First-principles data

Sc1 Zn6 Zr2 (P6/mmm); AM05 (remark: doubtful: it includes the strain energy of another functional's geometry); ΔHf -0.33 eV/atom